At the PBEsol level, PbCdSn2Te4 (C2/m) shows an energy of formation of -0.29 eV per atom.